La2NiGa10 (I4/mmm): theory against experiment

### Lattice constant c
| source | value | notes |
|---|---|---|
| measured | 26.41 Å | Ce2NiGa10 type |
| DFT-PBE | 26.43 Å | calculated |
| DFT-r2SCAN | 26.08 Å | calculated |

### Lattice constant a
| source | value | notes |
|---|---|---|
| measured | 4.292 Å | Ce2NiGa10 type |
| DFT-r2SCAN | 4.339 Å | calculated |
| DFT-PBE | 4.38 Å | calculated |